| crystal | case | method | remark | result |
|---|---|---|---|---|
| aqueous cleavage of the Si-H bond of Si(OSiH3)2(SiH3)-H (a cluster model of silicon's native oxide) by acid hydrolysis with H3O⁺ | microsolvated by 3 additional H2O, c(etchant) = 1 mol/L, direct path without an adduct | ωB97M-V/SMD//B3LYP-D4 | this method missed its lab check; the change with temperature is unreliable; probably too high, as the hydronium must stay beside the bond | Gibbs energy barrier at 80 °C (largest rise from the reactants or any minimum reached first) 133.5 kJ/mol; log10 of the Eyring rate per bond in s⁻¹ (80 °C, 1 mol/L of etchant) -6.9; Gibbs energy barrier at 160 °C (largest rise from the reactants or any minimum reached first) 149.1 kJ/mol; log10 of the Eyring rate per bond in s⁻¹ (160 °C, 1 mol/L of etchant) -5.0 |
| splitting of the Si–Si bond of the Si model cluster SiH3-SiH3 on reaction with the HF2⁻ anion under aqueous conditions | without additional explicit water molecules, etchant 1 mol L⁻¹, associative route | ωB97M-V/SMD//B3LYP-D4 | this method missed its lab check; the change with temperature is unreliable; B3LYP-D4 and ωB97M-V disagree, so the saddle may be misplaced; with so few waters the barrier may be far off | Gibbs energy barrier at 80 °C (largest rise from the reactants or any minimum reached first) 76.3 kJ/mol; log10 of the Eyring rate per bond in s⁻¹ (80 °C, 1 mol/L of etchant) 1.6 |